## monoclinic hafnium(IV) oxide, pair made of hafnium-site zirconium and the oxygen self-interstitial, charge -1, spin 1/2, about C1 symmetry, nucleus: O with 2 O at 2.03 to 2.31 Å, 2 Hf at 2.10 to 2.18 Å and 1 Zr at 2.35 Å, part of the defect and with the most spin
r2SCAN on HSE06 geometries results
remark: this charge is never the stable one
¹⁷O quadrupolar coupling constant C_Q: -8.15 MHz
net spin within the atom's Voronoi cell: 0.570 electrons

## α-Al2O3 (R-3c), La on Al's site next to interstitial O, charge +1, spin 1/2, about C1 symmetry, nucleus: O with 1 O at 1.32 Å, 2 Al at 1.89 to 2.09 Å and 1 La at 2.61 Å, 1.32 Å from the atom with the most spin
r2SCAN on HSE06 geometries results
¹⁷O quadrupolar coupling constant C_Q: -14.6 MHz
net spin within the atom's Voronoi cell: 0.276 electrons

## quartz (silicon(IV) oxide) (P3221), potassium interstitial defect, charge 0, spin 1/2, about C1 symmetry, nucleus: O with 2 Si at 1.61 to 1.74 Å and 1 K at 2.40 Å, 1.74 Å from the atom with the most spin
r2SCAN on HSE06 geometries results
remark: this charge is never the stable one
¹⁷O quadrupolar coupling constant C_Q: -6.08 MHz
net spin within the atom's Voronoi cell: 0.023 electrons

## ordered Hf0.5Zr0.5O2 (Pc), pair made of hafnium-site tungsten and a missing hafnium atom, polar orthorhombic phase, Hf and Zr in alternate (001) planes, charge -3, spin 1/2, about C1 symmetry, nucleus: O with 1 W at 2.02 Å, 2 Zr at 2.15 to 2.26 Å and 1 Hf at 2.37 Å, 2.02 Å from the atom with the most spin
r2SCAN on HSE06 geometries results
¹⁷O quadrupolar coupling constant C_Q: -2.73 MHz
net spin within the atom's Voronoi cell: 0.030 electrons